Calculated properties

At the rev-vdW-DF2 level, MoOCl2 on Mo(110) (remark: this method missed its lab check on binding energies; some starts fell apart, so it may be short-lived) shows a free energy of adsorption with harmonic vibrational contributions at 200 °C and 10 Pa of -3.61 eV, a free energy of adsorption with harmonic vibrational contributions at 300 °C and 10 Pa of -3.31 eV and a free energy of adsorption with harmonic vibrational contributions at 400 °C and 10 Pa of -3.02 eV. According to r2SCAN+rVV10//rev-vdW-DF2, adsorbed NO on Al/Ni-terminated NiAl(110) (remark: the same calculation in rev-vdW-DF2 missed its lab check on binding energies) has a free energy of adsorption with harmonic vibrational contributions at 200 °C and 10 Pa of -0.92 eV, a free energy of adsorption with harmonic vibrational contributions at 300 °C and 10 Pa of -0.67 eV and a free energy of adsorption with harmonic vibrational contributions at 400 °C and 10 Pa of -0.42 eV. According to r2SCAN+rVV10//rev-vdW-DF2, NH3* on Si-terminated t-MoSi2(112) (remark: the same calculation in rev-vdW-DF2 missed its lab check on binding energies) has a free energy of adsorption with harmonic vibrational contributions at 200 °C and 10 Pa of 0.06 eV, a free energy of adsorption with harmonic vibrational contributions at 300 °C and 10 Pa of 0.28 eV and a free energy of adsorption with harmonic vibrational contributions at 400 °C and 10 Pa of 0.50 eV. At the optB88-vdW//rev-vdW-DF2 level, cod adsorbed on Rh(111) (cod: 1,5-cyclooctadiene) (remark: the same calculation in rev-vdW-DF2 missed its lab check on binding energies) shows a free energy of adsorption with harmonic vibrational contributions at 200 °C and 10 Pa of -0.58 eV, a free energy of adsorption with harmonic vibrational contributions at 300 °C and 10 Pa of -0.28 eV and a free energy of adsorption with harmonic vibrational contributions at 400 °C and 10 Pa of 0.01 eV.